- amorphous InGaZnO4, reaction Zn-O + H2S → Zn-SH + H-O of one molecule with one Zn-O bond, at one 1.97 Å bond picked for a low transition state and for a low product, with the attacked Zn bonded to 4 O, and the leaving O to 2 Zn and 2 In at angles of 84°, 113° and 166° to the bond, with the molecule beside it, before it reacts: r2SCAN+rVV10 (remark: a learned potential made the glass; other bonds change too) distance of the departing oxygen atom from the attacked zinc atom 1.98 angstrom, Zn(attacked)–S(molecule) distance 3.05 angstrom, internuclear distance r from the transferred H to the S of the attacking molecule 1.36 angstrom, distance between the leaving-group oxygen and the transferring hydrogen 2.44 angstrom